DFT (r2SCAN) predicts that an In atom (bonded to 6 O; 3.92 Å from the defect) at an O vacancy holding one H (charge +1; as H on metal; the missing O was bonded to 1 In and 2 Ga; nearest metals Ga at 1.9 Å, Ga at 2.1 Å, In at 2.3 Å, Zn at 2.8 Å and Zn at 3.1 Å) in glassy InGaZnO4 (remark: such values missed their lab check, which had only other elements; a learned potential made the glass; includes a lasting rearrangement of the glass; the sign means little, as η is near 1) has a C_Q(¹¹⁵In) of -125 MHz and an asymmetry ηQ of the quadrupole coupling tensor of 0.91.